| Formula | Case | Theory | Remark | Result |
|---|---|---|---|---|
| free-standing h-BN monolayer with one hexagonal ring removed and its 6 rim atoms each terminated with one H, plus one Fe adatom | as adsorbed, periodic sheet model with 72 atoms | HSE06+rVV10 on r2SCAN+rVV10 geometries | - | highest occupied level relative to vacuum on the atom side -4.19 eV; lowest unoccupied eigenvalue aligned to the electrostatic vacuum potential on the atom's side -2.00 eV |
| ZnF₂(110) surface | vacancy left by removing a top Zn atom (originally bonded to 5 F) and 2 F, simulation cell with a 1.65 nm² cross-section parallel to the surface | HSE06-D3(BJ)//r2SCAN+rVV10 | not checked against measurements | change in energy once the other metal atoms can change sites -0.65 eV |
| the reaction N2H4* → 2 NH2* on Rh(111) precovered with 1.9 acac per nm² | 1.57 nm² cell, acac: acetylacetonate | harmonic transition-state theory on rev-vdW-DF2 | this method missed its lab check on clean surfaces' barriers | log10 k_fwd (s⁻¹) at 200 °C 6.9; log10 k_fwd (s⁻¹) at 300 °C 8.1; log10 k_fwd (s⁻¹) at 400 °C 9.0; log10 of the reverse rate constant in s⁻¹ at 300 °C, per site at unit coverages -0.2 |
| surface step cyclo[CH(SiI₂)CHCHCHCH]* → cyclo[CH(SiI)CHCHCHCH]* + I* on the Ni-terminated δ-Ni₂Si(100) surface, axes b < a < c | - | harmonic transition-state theory on RPBE//rev-vdW-DF2 | - | log10 k_fwd (s⁻¹) at 200 °C 11.5; log10 k_fwd (s⁻¹) at 300 °C 11.6; log10 k_fwd (s⁻¹) at 400 °C 11.7; log10 of the reverse rate constant in s⁻¹ at 300 °C, per site at unit coverages 8.7 |